First-principles data

When TaNb6N7 (space group P-6m2) is calculated with PBE (remark: doubtful), the elastic stiffness constant C44 is 218.4 GPa and the Poisson's ratio ν_H in the Hill approximation is 0.216.
We ran MACE-MPA-0 (machine-learned potential) on AgCuIn4 (space group I422, no. 97) and found that its elastic stiffness constant C44 is 8.38 GPa.
We ran SevenNet-l3i5 (machine-learned potential) on InVC2 (space group P3m1, no. 156) and found that its elastic stiffness constant C44 is 32.88 GPa.
We ran MACE-MPA-0 (machine-learned potential) on ordered CdSe0.8Te0.2 (space group I-4m2, no. 119) and found that its elastic stiffness constant C44 is 19.47 GPa.
We ran MACE-MPA-0 (machine-learned potential) on Ni2Au2In3Sn3 (space group P3m1, no. 156) and found that its elastic stiffness constant C44 is 28.02 GPa and its Poisson's ratio ν_H in the Hill approximation is 0.345.
When ordered In0.6Ga0.4P0.8As0.2 (space group R3m, no. 160) is calculated with SevenNet-l3i5 (machine-learned potential), the elastic stiffness constant C44 is 32.76 GPa, the Poisson's ratio ν_H in the Hill approximation is 0.254, the Vickers hardness predicted by an empirical model is 5.346 GPa, the polycrystalline P-wave velocity is 4.848 km s⁻¹, the isotropic aggregate V_S is 2.784 km s⁻¹ and the elastic Debye temperature θ_D is 315.6 K.
When ScTiCN (space group R3m) is calculated with PET-OMAD-S (machine-learned potential), the elastic stiffness constant C44 is 172.5 GPa.
We ran r2SCAN on In3SbP2 (space group I-4m2) and found that its elastic stiffness constant C44 is 36.25 GPa, its maximum zone-centre phonon frequency ω_max of the modelled cell is 303.6 cm-1, its Poisson's ratio ν_H in the Hill approximation is 0.288, its Vickers hardness predicted by an empirical model is 4.348 GPa, its polycrystalline P-wave velocity is 4.356 km s⁻¹ and its isotropic aggregate V_S is 2.377 km s⁻¹.
We ran MACE-MPA-0 (machine-learned potential) on ordered Cd0.8Zn0.2S0.6Se0.4 (space group R3m, no. 160) and found that its elastic stiffness constant C44 is 12.44 GPa and its Poisson's ratio ν_H in the Hill approximation is 0.358.
When MgAl7 (space group R-3m) is calculated with PET-MAD-S 1.6 (machine-learned potential), the elastic stiffness constant C44 is 36.90 GPa.
We ran MACE-MPA-0 (machine-learned potential) on MnCoS2 (space group R-3m, no. 166) and found that its elastic stiffness constant C44 is 38.51 GPa, its Poisson's ratio ν_H in the Hill approximation is 0.315, its polycrystalline P-wave velocity is 5.088 km s⁻¹, its isotropic aggregate V_S is 2.644 km s⁻¹ and its elastic Debye temperature θ_D is 358.4 K.
We ran Stillinger-Weber (force field) on ordered Cd0.6Zn0.4S0.6Se0.4 (space group R3m, no. 160) and found that its elastic stiffness constant C44 is 35.23 GPa, its Poisson's ratio ν_H in the Hill approximation is 0.257, its polycrystalline P-wave velocity is 4.862 km s⁻¹, its isotropic aggregate V_S is 2.780 km s⁻¹ and its elastic Debye temperature θ_D is 318.7 K.
When Si6Ge5Sn (space group P3m1, no. 156) is calculated with PET-OMat-S (machine-learned potential), the elastic stiffness constant C44 is 41.25 GPa, the Poisson's ratio ν_H in the Hill approximation is 0.223 and the Vickers hardness predicted by an empirical model is 6.998 GPa.
When beta-Sn3N4 (space group P6_3/m, no. 176) is calculated with r2SCAN, the elastic stiffness constant C44 is 35.86 GPa.
When ordered Mg0.8Cd0.2Se (space group R3m, no. 160) is calculated with PET-MAD-S 1.6 (machine-learned potential), the elastic stiffness constant C44 is 15.39 GPa, the Poisson's ratio ν_H in the Hill approximation is 0.338, the polycrystalline P-wave velocity is 4.354 km s⁻¹, the isotropic aggregate V_S is 2.153 km s⁻¹ and the elastic Debye temperature θ_D is 240.2 K.
We ran PET-OMAD-S (machine-learned potential) on ordered YSc0.5Al0.5N2 (space group R3m, no. 160) and found that its elastic stiffness constant C44 is 117.1 GPa.
When Zn2PBr (space group P3m1) is calculated with SevenNet-l3i5+D3(BJ) (machine-learned potential), the elastic stiffness constant C44 is 5.34 GPa and the Poisson's ratio ν_H in the Hill approximation is 0.350.
We ran PET-OMat-S (machine-learned potential) on PbSn4SeTe4 (space group I4/mmm, no. 139) and found that its elastic stiffness constant C44 is 9.33 GPa and its Poisson's ratio ν_H in the Hill approximation is 0.288.
When ordered Ge0.5SiSn0.5C (space group P3m1, no. 156) is calculated with SevenNet-l3i5 (machine-learned potential), the elastic stiffness constant C44 is 52.37 GPa.
We ran PET-OMat-S (machine-learned potential) on Sn3Si4Ge7 (space group R3m, no. 160) and found that its elastic stiffness constant C44 is 32.39 GPa, its Poisson's ratio ν_H in the Hill approximation is 0.238 and its Vickers hardness predicted by an empirical model is 5.300 GPa.
We ran vdW-DF2 on ordered Mg0.5Zn0.5O (space group P3m1, no. 156) and found that its elastic stiffness constant C44 is 49.94 GPa, its Poisson's ratio ν_H in the Hill approximation is 0.315, its polycrystalline P-wave velocity is 6.741 km s⁻¹, its isotropic aggregate V_S is 3.506 km s⁻¹ and its elastic Debye temperature θ_D is 498.5 K.
We ran PET-OMat-S (machine-learned potential) on SnSi2Ge3 (space group P3m1) and found that its elastic stiffness constant C44 is 34.57 GPa.
We ran MACE-MPA-0 (machine-learned potential) on Co2PdNi2 (space group I4mm) and found that its elastic stiffness constant C44 is 127.0 GPa, its Poisson's ratio ν_H in the Hill approximation is 0.287, its polycrystalline P-wave velocity is 5.918 km s⁻¹, its isotropic aggregate V_S is 3.233 km s⁻¹ and its elastic Debye temperature θ_D is 469.4 K.
When Mo3Re (space group P4/mmm, no. 123) is calculated with SevenNet-l3i5 (machine-learned potential), the elastic stiffness constant C44 is 95.30 GPa and the Poisson's ratio ν_H in the Hill approximation is 0.380.